Calculated properties

Task: estimate the PBEsol result for NaCl-type NpSb.
Answer: DOS near E_F (about ±0.2 eV) 4.191 states/eV per atom, mean Fermi velocity ⟨v_F⟩ 0.653 10⁵ m/s, spin polarisation of the electronic states near the Fermi level 96.50 %, elastic constant C11 197.7 GPa, elastic constant C12 5.73 GPa and elastic constant C44 0.19 GPa

Task: estimate the rev-vdW-DF2 result for In₂GaTe₂S [P4mm, No. 99] (under an applied pressure of 2 GPa).
Answer: DOS near E_F (about ±0.2 eV) 0.376 states/eV per atom

Q: What does MN15-L give for Ti₃W intermetallic [Immm, No. 71]?
A: The DOS near E_F (about ±0.2 eV) is 1.206 states/eV per atom and the mean Fermi velocity ⟨v_F⟩ is 2.785 10⁵ m/s.

Task: estimate the mBEEF result for CrCo intermetallic [P4/mmm, No. 123].
Answer: DOS near E_F (about ±0.2 eV) 0.630 states/eV per atom and mean Fermi velocity ⟨v_F⟩ 4.788 10⁵ m/s

Q: What does PBEsol give for NpCuSbO [P4/nmm] (+1.8% shear strain between [110] and [001])?
A: The DOS near E_F (about ±0.2 eV) is 1.517 states/eV per atom, the spin polarisation of the electronic states near the Fermi level is 87.70 %, the maximum spin magnetic moment on a single atom is 3.436 Bohr magnetons, the ΔE vs. the undeformed cell is 0.894 meV atom⁻¹ and the shear stress is 0.933 GPa.

Task: estimate the WC result for the potassium nickel sulfide KNi₂S₂ [I4/mmm, No. 139].
Answer: DOS near E_F (about ±0.2 eV) 1.158 states/eV per atom

Q: What does r2SCAN give for Ca2Ir4ZnGa3 [P-4m2]?
A: The DOS near E_F (about ±0.2 eV) is 0.319 states/eV per atom.

Task: estimate the PBEsol result for La₂RhIn₄Pb₂ intermetallic [I4/mmm, No. 139] (cell parameters taken from La₂RhIn₄Ge₂).
Answer: DOS near E_F (about ±0.2 eV) 0.384 states/eV per atom, Hill shear modulus 35.66 GPa, isotropic Young's modulus in the Voigt–Reuss–Hill (VRH) scheme 96.41 GPa, elastic constant C11 172.8 GPa, elastic constant C12 81.24 GPa and elastic constant C13 67.18 GPa

Task: estimate the vdW-DF3-opt1 result for Mo3Cu [Pm-3n] (on the lattice of Mo3Pt).
Answer: DOS near E_F (about ±0.2 eV) 0.853 states/eV per atom

Q: What does LDA give for the tin antimonide SnSb₃ [R3̄m, No. 166]?
A: The DOS near E_F (about ±0.2 eV) is 0.312 states/eV per atom.

Q: What does HSE06 give for CrPt₂Sn intermetallic [Fm3̄m, No. 225] (remark: not the ground state)?
A: The DOS near E_F (about ±0.2 eV) is 0.382 states/eV per atom, the spin polarisation of the electronic states near the Fermi level is 15.09 % and the maximum spin magnetic moment on a single atom is 3.846 Bohr magnetons.

Task: estimate the r2SCAN result for Cs2LiVI6 [P-3m1].
Answer: DOS near E_F (about ±0.2 eV) 0.546 states/eV per atom, spin polarisation of the electronic states near the Fermi level 99.95 % and maximum spin magnetic moment on a single atom 2.053 Bohr magnetons